## hydrogen interstitial in a-Ga$_{2}$O$_{3}$, 180-atom cell, configuration 6
DD-PBE0 + transition-state theory with r2SCAN prefactors results
remark: a learned potential made the glass; the activation energy is too high, to judge by measurements
activation energy of the defect diffusion coefficient, charge +1, 100–400 °C: 1.66 eV
log10 of the frequency factor D$_{0}$ for diffusion in cm²/s, charge +1, 100–400 °C: -1.7

## Ge(001) 2×1 surface without co-adsorbates, reaction GeH3* → GeH2* + H* (decomposition of an adsorbed fragment; the group's H moves to a surface Ge atom that is three or more bonds from its site, and its Ge atom bonds to a surface Ge atom that is two bonds from its site) at the two atoms of one dimer (Ge-GeH3 and Sn-H), 2.56 nm² supercell
rev-vdW-DF2//r2SCAN+rVV10 results
remark: not checked against measurements
E$_{rxn}$ to the product, at the best site located: -0.22 eV

## Hf$_{0.5}$Zr$_{0.5}$O$_{2}$:Ti (Pca2₁, Ti on 6.25% of cation sites), (111) film, -1% biaxial strain, Hf$_{15}$Zr$_{15}$Ti$_{2}$O$_{64}$ SQS cell, homogeneous polarization switching via Pbcm with O crossing the cation planes
PBEsol results
remark: the same calculation in r2SCAN+rVV10 missed its lab check; real films switch at far lower fields
E$_{c}$,int from the path's maximum slope, forward direction: 15.0 MV/cm
intrinsic coercive field from the maximum slope of the switching path, backward: 15.2 MV/cm

## amorphous NbSi2, melt-quenched, atoms at rest
LDA + Kubo-Greenwood on PBEsol geometries results
remark: the same calculation in r2SCAN missed its lab check on glasses; such Si-rich glasses come out far too low; a learned potential made the glass
residual resistivity ρ$_{0}$: 201 uOhm cm

## In-Ga-O in the amorphous phase (In:Ga at. ratio 1:1), In atom (bonded to 6 O; 2.68 Å from the defect) at interstitial H (charge -1; as H on metal; nearest metals Ga at 1.8 Å, In at 2.0 Å, In at 2.7 Å, In at 3.1 Å and In at 3.4 Å)
r2SCAN results
remark: such values missed their lab check, which had only other elements; a learned potential made the glass; usually not the lowest form at this charge; includes a lasting rearrangement of the glass
¹¹⁵In quadrupolar coupling constant C_Q: -173 MHz
EFG asymmetry parameter η: 0.49

## Si(100)-(2×1), with one H on each dimer atom, carrying the product of Si-H* + MoCl5 → Si-MoCl4* + HCl, H2 adsorbed, 1.18 nm² cell
rev-vdW-DF2//r2SCAN+rVV10 results
remark: not checked against measurements
adsorption energy for molecular (undissociated) adsorption, negative if favourable: -0.03 eV

## SiCl* on Si-terminated C54-TiSi$_{2}$(111) precovered with 17.6 Si*/nm², supercell area of 1.36 nm²
rev-vdW-DF2 results
remark: the surface itself rearranges; the layer rearranges into a lower form than its reference; an adsorbed state may be short-lived; the layer has a lower arrangement that the search missed; the search may have missed a lower arrangement of the layer
net Bader charge of the adsorbate: -0.06 e
adsorbate-induced work function change: 0.27 eV
highest unscaled harmonic adsorbate frequency ω$_{max}$: 496 cm^-1

## underdense amorphous InGaZnO$_{4}$ of density 5.53 g/cm³, O atom (bonded to 1 In, 1 Ga and 1 Zn; 2.68 Å from the defect) at an O vacancy holding two H (charge +2; as one H on metal and a hydroxyl; the missing O was bonded to 1 Ga and 2 Zn; nearest metals Ga at 2.1 Å, Zn at 2.2 Å, Zn at 2.5 Å, Zn at 3.3 Å and Ga at 3.9 Å)
HSE06 on r2SCAN geometries results
remark: such values missed their lab check; a learned potential made the glass
nuclear quadrupole coupling constant C_Q of ¹⁷O: 4.90 MHz

## reaction Ru(CH3)Cp(CO)2* + O* → Ru(CH3)Cp(CO)* + CO2* on Ru(0001)
harmonic transition-state theory on rev-vdW-DF2 results
remark: this method missed its lab check on barriers; a lower path, on which other bonds change too, may exist
log10 of the forward reaction rate per site in s⁻¹ at unit coverages and 200 °C: -6.1
log10 of the forward reaction rate per site in s⁻¹ at unit coverages and 300 °C: -2.8
log10 of the forward reaction rate per site in s⁻¹ at unit coverages and 400 °C: -0.5
log10 of the reverse rate constant in s⁻¹ at 300 °C, per site at unit coverages: 4.4

## gaseous AlCl3(NHMe2), name: trichloro(dimethylamine)aluminium
B2GP-PLYP-D3(BJ)//ωB97X-D3(BJ) results
remark: not checked against measurements
ionisation energy (vertical): 10.75 eV
IE_ad (cation made up of loosely associated fragments): 9.67 eV

## Pd (Fm$\bar{3}$m), In impurity on the (111) surface, top-layer In_Pd substitution midway between A steps, unreconstructed (557) vicinal with 13.4 Å wide terraces, 1 In per 8.2 Å of step
PBEsol results
vertical distance above the unrelaxed terrace plane: 0.18 angstrom
shortest indium-palladium distance: 2.74 angstrom

## aqueous-phase reaction of H$_{3}$PO$_{4}$ with Ge(GeH$_{3}$)$_{3}$–OH (germanium cluster model) that breaks the Ge–O bond, explicit solvation by 3 further H2O, 1 mol dm⁻³ etchant, direct mechanism involving no adduct, as an alternative to the lowest route found
PBE0-D3(BJ)/SMD//B3LYP-D4 results
remark: this method missed its lab check; rough, as a constrained structure stands in for a saddle
ΔG‡ at 25 °C (maximum rise in G from the reactants or any prior minimum): 61.8 kJ/mol

## perovskite BaTiO3 with 1 N for O and 1 F for O in 8 formula units, lowest arrangement found, stress-free, space group Cm, pseudocubic axes a ≤ b ≤ c
PBEsol results
remark: the same calculation in PBEsol on the r2SCAN+rVV10 structure missed its lab check
ε$_{∞}$ along a: 6.19
b-axis optical permittivity: 6.19
ε$_{∞}$ along c: 5.77

## gaseous tetrakis(ethylmethylamido)tin (Sn(NEtMe)4), N atom (bonded to 2 C and Sn; one of 4 alike), gas phase, single molecule
r2SCAN+rVV10 results
bonded N–C distance: 1.45 angstrom
bonded N–Sn distance: 2.04 angstrom

## NH$_{3}$ binding to [Co(NH$_{3}$)$_{2}$(H$_{2}$O)$_{4}$]³⁺ in water (giving [Co(NH$_{3}$)$_{3}$(H$_{2}$O)$_{3}$]³⁺ + H$_{2}$O)
ωB97M-V/SMD//B3LYP-D4 with 12 explicit outer waters results
remark: this method missed its lab check; the method's mean absolute error on like measurements is 1.8 log units; a species may have a lower form
lg K for complex formation at 25 °C: 7.0
standard reaction Gibbs energy at 25 °C: -40.1 kJ/mol

## α-quartz SiO$_{2}$(0001) surface with 9.7 F atoms/nm², etch step (*O)SiF3 + COF2(g) → *OCOF + SiF4(g) (COF2 breaking the last Si-O back bond; once the site has reacted with 1 HF), cell area 1.44 nm²
HSE06-D3(BJ)//r2SCAN+rVV10 results
remark: one edge is a state of the slab's back
calculated thin-slab energy gap before the reaction step, taking surface states into account: 7.74 eV
highest occupied level of the slab relative to the vacuum level before reaction: -10.19 eV
E$_{LUMO}$ (slab, before reaction, vs. vacuum): -2.46 eV
calculated HOMO–LUMO gap of the thin slab after the step (including surface states, any gaseous product removed): 7.53 eV
highest occupied orbital energy ε$_{HOMO}$ of the slab relative to E$_{vac}$ (post-step, any volatile product removed): -10.04 eV
vacuum-referenced energy of the slab's lowest unoccupied state after reaction and desorption of any volatile product: -2.51 eV